Computed values

compound  space group  system  theory  remark  result  observed
NbWSe4  -  two-dimensional structure  DFT (PBE)  -  DOS within ~0.2 eV of EF 0.583 states/eV per atom  -
orthorhombic La2Ni2GaAs  #44  +1.5% biaxial strain in the (001) plane  DFT (PBEsol)  -  DOS within ~0.2 eV of EF 0.648 states/eV per atom; E_strain 2.622 meV/atom; avg. in-plane stress (+ = tension) 1.543 GPa  -
InBNP  R3m  -  DFT (PBEsol)  -  single-crystal elastic constant C44 52.28 GPa  -
Ga3ScO6  R32  -  r2SCAN meta-GGA  -  theoretical band gap 3.9 eV  -
NiPd3  Pm-3m  -  r2SCAN meta-GGA  doubtful  atomic volume 14 Å3/atom  -
tetragonal PtCdPb  #129  -  DFT (PBE)  -  atomic volume 24 Å3/atom  -
FeAlTiO5  Cmc21  -  PBE+U  -  ΔEf -2.9 eV per atom  -
trigonal Ge2SbGaTe5  #156  +1.2% biaxial strain in the (0001) plane  r2SCAN meta-GGA  doubtful: the k-mesh, or the interpolation on it, may be too coarse  DOS within ~0.2 eV of EF 0.202 states/eV per atom  -
rhombohedral CuZnGe2O6  #146  -  MACE-MPA-0 (machine-learned potential)  -  ΔEf -1.4 eV per atom  -
rhombohedral TiSi6C7  #160  +0.75% biaxial strain in the (0001) plane  DFT (PBEsol)  -  strain perpendicular to the (0001) plane -0.222 %  -
Ru2CoNiSi8  R-3m  -  AM05  -  DOS within ~0.4 eV of EF 0.387 states/eV per atom  -
rock-salt germanium(II) sulfide  -  -  DFT (PBE)  -  theoretical density 4.343 g/cm³; mean nearest-neighbour (NN) spacing 2.715 Å; a 5.430 Å; ⟨dNN⟩ (S site, 6-fold coordination) 2.715 Å  GeS (amorphous): density 3.31 g/cm³ (freshly precipitated powder)
hexagonal ordered Ta0.5Nb0.5N  #174  -  DFT (PBEsol)  -  a 5.190 Å; cell parameter along the c axis 5.785 Å; theoretical density 11.14 g/cm³; mean nearest-neighbour (NN) spacing 2.073 Å  -
Al2SnO5  P-1  +1.6% biaxial strain in the (001) plane  DFT (PBE)  -  longest O–neighbour distance in the first coordination sphere 2.050 Å; strain perpendicular to the (001) plane -1.344 %  -
cubic Fe3AlB  #221  on the lattice of Fe3AlC  DFT (PBE)  -  DOS within ~0.2 eV of EF 0.732 states/eV per atom; spin polarization around the Fermi energy -46.70 %; maximum spin magnetic moment on a single atom 1.401 Bohr magnetons  -
O2-lithium cobalt dioxide  -  -2.25% biaxial strain in the (0001) plane  GW (G0W0 from PBE)  -  theoretical band gap 2.2 eV  -